DFT results

[HSE06 on r2SCAN geometries] Ti-substituted rutile GeO2 (P42/mnm) ([Ti] = 1.5×10²¹ cm⁻³, 4.17% of Ge sites), periodic charge-neutral doping, pristine r2SCAN lattice constants, SOC not included (remark: not checked against measurements): mean energy of the third-lowest Ti d level in the conduction band (above the valence band edge) = 7.21 eV, bottom of the third-lowest Ti d level in the conduction band (above the valence band edge) = 7.10 eV, top of the third-lowest Ti d level in the conduction band (above the valence band edge) = 7.40 eV, filling of the third-lowest Ti d level in the conduction band = 0.0 %, share on Ti of the third-lowest Ti d level in the conduction band = 38 %